Compound & Case & Method & Remark & Result \\
\hline
α-GaN & Ge$_{N}$ center, spin state with total moment 0 μB for defect charge +5 and 1 μB for defect charge +4, metastable form of the defect at charge +4 & HSE06 & it has rearranged away from the named sites; the same atoms are lower as another defect; one charge is never the lowest (negative U); an unsure charge correction; from an extrapolated curve; such barriers missed their lab check, and real ones can be far lower & ΔE$_b$ for e⁻ capture (Marcus), initial charge state +5 0.17 eV; nonradiative hole capture barrier in the Marcus approximation, charge state +4 before capture 0.04 eV \\
third TS in the In-O bond-breaking reaction between HF$_2$⁻(aq) and the In$_2$O$_3$ model cluster InF$_2$(H$_2$O)-OIn(OH)$_2$(H$_2$O) & 3 further explicit waters, etchant at 1 mol/L, a path on which the metal first binds the new group; at this point: In-O breaks & ωB97M-V/SMD//B3LYP-D4 & - & In–O(leaving group) Wiberg bond index 0.06; intrinsic atomic orbital (IAO) charge on the In center 1.67 e; leaving O atom charge (IAO) -0.93 e \\